First-principles data

Within DFT-HSE06, Ta3TiRh4 (I4/mmm) is found to have a density of states within about 0.2 eV of the Fermi energy of 0.681 states/eV per atom.